DFT results

1. InGaZnO$_4$ (amorphous, low density, 4.75 g/cm³), O atom (bonded to 1 Ga and 2 Zn; 3.63 Å from the defect) at an O vacancy (charge +2; the missing O was bonded to 2 In and 1 Zn; nearest metals In at 2.5 Å, Zn at 2.6 Å, In at 2.7 Å, Ga at 3.3 Å and Ga at 3.6 Å): LAK on r2SCAN geometries (remark: such values missed their lab check; a learned potential made the glass; the structure isn't a minimum in HSE06; includes a lasting rearrangement of the glass) electric quadrupole coupling constant C_Q of the O-17 nucleus 3.56 MHz